Calculated properties

Formula	Space group	Case	Theory	Remark	Surface energy σ [J m-2]
Sr2Au2Bi	Cmmm	(110) surface, 13.5 Å film	hybrid DFT (HSE06)	doubtful: it includes the strain energy of another functional's geometry	0.8
Ti2TaIr	P4/mmm, No. 123	(110) slab, 8.7 Å thick layer	PET-OMAD-S (machine-learned potential)	-	2.1
Rh3Ga	Pmmn, No. 59	(100) slab, 6.6 Å thick layer	rev-vdW-DF2	doubtful: it includes the strain energy of another functional's geometry	1.9
BaMg3	P63/mmc, No. 194	(0001) slab, 10.7 Å thick layer	DFT (PBEsol)	-	0.5
Y5Ru4Ga	P4/mmm, No. 123	(101) slab, 13.3 Å thick layer	WC	doubtful: it includes the strain energy of another functional's geometry	1.9
Sr2SnO4 (distrontium stannate)	Cmce, No. 64	(110) slab, 5.2 Å thick layer	rigid-ion Morse (force field)	-	1.3
Cu3Au-type Pt3In	-	(311) slab, 6.0 Å thick layer	MACE-MPA-0 (machine-learned potential)	-	1.6
ordered Ga0.25Al0.75P0.5Sb0.5	Cm, No. 8	(010) slab, 10.3 Å thick layer	hybrid DFT (HSE06)	-	0.7
UCuPO	P4/nmm, No. 129	(100) slab, 3.7 Å thick layer	hybrid DFT (HSE06)	doubtful: it includes the strain energy of another functional's geometry	1.2
CuInS2	Pna21	(010) surface, 11.6 Å film	OFR2	doubtful: it includes the strain energy of another functional's geometry	0.5
InAl4P3Sb2	R3m	(11-20) surface, 6.2 Å film	DFT (r2SCAN)	-	0.7
Co2PtNi2	R-3m, No. 166	(10-11) slab, 8.9 Å thick layer	DFT (LDA)	doubtful: it includes the strain energy of another functional's geometry	2.8
ScPdP	P-62m	(10-10) surface, 17.0 Å film	hybrid DFT (HSE06)	doubtful: it includes the strain energy of another functional's geometry	1.8
Ce2Si7	Cmmm, No. 65	(110) slab, 5.7 Å thick layer	DFT (PBEsol)	-	1.3
Cs2PdHgCl6	I4/mmm	(100) surface, 7.4 Å film	DFT (r2SCAN)	-	0.2
Ag2Al	P4/nmm, No. 129	(101) slab, 11.1 Å thick layer	r2SCAN+rVV10	-	1.2
UCoP2	P4/nmm, No. 129	(100) slab, 3.6 Å thick layer	MACE-MPA-0 (machine-learned potential)	-	1.4
Hf4NiSi	P4/mcc	(101) surface, 6.0 Å film	DFT (PBEsol)	-	2.2
InGa4N2As3	R3m, No. 160	(11-20) slab, 7.4 Å thick layer	DFT (r2SCAN)	-	0.0
Hf4AuSnN2	P-6m2, No. 187	(11-20) slab, 8.1 Å thick layer	r2SCAN+SOC	doubtful: it includes the strain energy of another functional's geometry	1.8
ordered In0.75Al0.25As	P3m1, No. 156	(11-20) slab, 6.3 Å thick layer	DFT (r2SCAN)	-	0.6
ordered Hf1.5Zr0.5CSn	P3m1, No. 156	(11-20) slab, 6.6 Å thick layer	hybrid DFT (HSE06)	doubtful: it includes the strain energy of another functional's geometry	2.2
Au5Ag2	C2/c, No. 15	(110) slab, 9.3 Å thick layer	EAM (force field)	-	1.2
VMo3	Immm, No. 71	(010) slab, 8.7 Å thick layer	DFT (PBEsol)	-	3.1